Within PBEsol on r²SCAN geometries, rhenium impurity atoms dissolved in RhSi (Pnma) (chemical potentials bounded by the elemental phases or spontaneous vacancy formation, competing compounds not considered) (remark: the same calculation in r2SCAN missed its lab check) is found to have a Q (V_Rh mechanism, equilibrium, Rh-rich, from the most stable site) of 5.65 eV and an activation energy for Rh-vacancy-mediated diffusion at equilibrium under Si-rich conditions, referenced to the most stable site of 3.88 eV.